## wurtzite GaN in P63mc, Rh on Ga's site, charge 0, spin 1, about C3v symmetry, nucleus: Ga with 4 N at 1.94 to 1.95 Å, 6.39 Å from the atom with the most spin, mean of 6 alike
DFT-HSE06 results
remark: the isotropic part lacks core polarization
smallest-magnitude principal value of the ⁶⁹Ga hyperfine tensor: 2.20 MHz
gallium-69 hyperfine parameter along the principal axis of second-strongest coupling: 2.28 MHz
largest-magnitude principal value of the ⁶⁹Ga hyperfine tensor: 3.01 MHz